Al₂V₅C₃ in #166 / r²SCAN, from the Fermi surface / mean free-carrier plasma frequency ω_pl: 3.45 eV
TaNb2VTe8 in P-1 / r²SCAN, from the Fermi surface / mean free-carrier plasma frequency ω_pl: 1.22 eV
Pb₂TlSe₃ in #164 / r²SCAN+rVV10, from the Fermi surface / mean free-carrier plasma frequency ω_pl: 3.62 eV
In₂SbTe in #123 / r²SCAN, from the Fermi surface / mean free-carrier plasma frequency ω_pl: 5.92 eV